PET-OMat-S (machine-learned potential) run on PdNiCo2Zr8 in P422 (remark: without LO-TO splitting) finished: top optical phonon = 206 cm⁻¹
PBEsol run on CrLuY2O in P4/mmm, under 15 GPa pressure (remark: without LO-TO splitting) finished: top optical phonon = 539 cm⁻¹
PET-OMAD-S (machine-learned potential) run on MoCa2O5 in C2, under 6 GPa pressure (remark: without LO-TO splitting) finished: top optical phonon = 806 cm⁻¹
r²SCAN run on PdTiHf in P4/nmm (remark: without LO-TO splitting) finished: top optical phonon = 298 cm⁻¹
r²SCAN run on Tl2ZnSe4 in I-4 (remark: without LO-TO splitting) finished: top optical phonon = 208 cm⁻¹
r²SCAN run on GaAlIn4P2As4 in Cm (remark: without LO-TO splitting) finished: top optical phonon = 356 cm⁻¹
MACE-MPA-0 (machine-learned potential) run on Heusler AlCo2Nb, +0.8% equibiaxial strain in (001) (remark: without LO-TO splitting) finished: top optical phonon = 331 cm⁻¹
r²SCAN run on Ag4FrBr5 in Immm (remark: without LO-TO splitting) finished: top optical phonon = 144 cm⁻¹
r²SCAN run on ZnNi6W in P4/mmm (remark: without LO-TO splitting) finished: top optical phonon = 282 cm⁻¹
PBEsol run on AlB2-type CrB2 in P6/mmm, +0.75% shear strain between [1-100] and [11-20] (remark: without LO-TO splitting) finished: top optical phonon = 953 cm⁻¹
HSE06 run on NiPd3Si2 in P-4m2 (remark: without LO-TO splitting) finished: top optical phonon = 357 cm⁻¹
SevenNet-0 (machine-learned potential) run on AgZn2InSe4 in I-42m, on the lattice of AgZn2InS4 (remark: without LO-TO splitting) finished: top optical phonon = 245 cm⁻¹
PET-OMAD-S (machine-learned potential) run on ordered RuGa0.5Al0.5 in Fm-3m (remark: without LO-TO splitting) finished: top optical phonon = 320 cm⁻¹
HISS run on molybdenum diphosphide (MoP2) in C2/m (remark: without LO-TO splitting) finished: top optical phonon = 530 cm⁻¹
PBEsol run on Ag2Ca3Ge in P4/mmm (remark: without LO-TO splitting) finished: top optical phonon = 191 cm⁻¹
SevenNet-0 (machine-learned potential) run on Al3Rh2Mn in P4/mmm, -1.5% equibiaxial strain in (001) (remark: without LO-TO splitting) finished: top optical phonon = 367 cm⁻¹
SevenNet-0 (machine-learned potential) run on ScPdNi4 in F-43m, +3% uniaxial strain along [110] (remark: without LO-TO splitting) finished: top optical phonon = 333 cm⁻¹
PET-OMAD-S (machine-learned potential) run on RhGe2 in I4/mcm (remark: without LO-TO splitting) finished: top optical phonon = 269 cm⁻¹
PET-OMat-S (machine-learned potential) run on MgYPd4 in F-43m (remark: without LO-TO splitting) finished: top optical phonon = 283 cm⁻¹
r²SCAN run on RbCsTe in P4/nmm, +3% equibiaxial strain in (001) (remark: without LO-TO splitting) finished: top optical phonon = 77 cm⁻¹
HSE06 run on Ti6O in P-31m, -1% uniaxial strain along [11-20] (remark: without LO-TO splitting) finished: top optical phonon = 517 cm⁻¹
CHGNet 0.3.0 (machine-learned potential) run on TaMo5 in P2/m, +2% uniaxial strain along [100] (remark: without LO-TO splitting) finished: top optical phonon = 156 cm⁻¹
r²SCAN run on MoRh3Al2 in P4/mmm (remark: without LO-TO splitting) finished: top optical phonon = 391 cm⁻¹
PBEsol run on TiCr3 in Immm (remark: without LO-TO splitting) finished: top optical phonon = 355 cm⁻¹
AM05 run on ordered MgSi0.5Ge0.5Sb2 in I-4 (remark: without LO-TO splitting) finished: top optical phonon = 329 cm⁻¹
HSE06 run on PbNa2Sb2 in Ibam (remark: without LO-TO splitting) finished: top optical phonon = 192 cm⁻¹
PET-OMAD-S (machine-learned potential) run on Sc2Te3 in Immm (remark: without LO-TO splitting) finished: top optical phonon = 235 cm⁻¹
SevenNet-l3i5 (machine-learned potential) run on full-Heusler Ru2MnSb (remark: without LO-TO splitting) finished: top optical phonon = 201 cm⁻¹
r²SCAN run on CuGdO2 in P6_3/mmc (remark: without LO-TO splitting) finished: top optical phonon = 727 cm⁻¹
SOGGA run on AlTa2 in I4/mmm (remark: without LO-TO splitting) finished: top optical phonon = 313 cm⁻¹
r²SCAN run on Cd3Pt in C2/m (remark: without LO-TO splitting) finished: top optical phonon = 161 cm⁻¹
vdW-DF2 run on V3S2 in I4/mmm (remark: without LO-TO splitting) finished: top optical phonon = 372 cm⁻¹